{"formula": "monoclinic HfO2", "sg": "P21/c", "case": "F on O's site next to Mg on Hf's site, charge -1, on the O site with 3 Hf at 2.04 to 2.14 Å, atom: F with 2 Hf at 2.13 to 2.23 Å, 1 Mg at 2.19 Å and 4 O at 2.54 to 2.77 Å, part of the defect", "xc": "PBEsol ΔSCF on r2SCAN geometries", "remark": "such values missed their lab check, which had only other elements", "F 1s core-level binding energy shift relative to substitutional F on the O site in charge state +1 [eV]": -0.96}
{"formula": "dried amorphous SiO₂ substrate with exposed, strained silicon sites and 1.4 × 10¹⁴ free OH groups per cm²", "case": "F atom (bonded to Si of the surface) of reacted XeF2 (split into FXe (on O) and F (on Si)), coverage = 0.69/nm2", "xc": "r2SCAN ΔSCF on r2SCAN+rVV10 geometries", "remark": "not checked against measurements; one small patch, and a learned potential made the glass; the surface is metastable, as it has a lower form; other products may be lower", "EB(F 1s) − EB(F 1s, F bonded to Xe in XeF₂ gas) [eV]": 1.45, "initial-state term of ΔEB(F 1s) relative to F attached to Xe in XeF₂ gas [eV]": 0.81, "F 1s core-level shift minus its initial-state part, relative to F bonded to Xe in gas-phase XeF₂ [eV]": 0.64}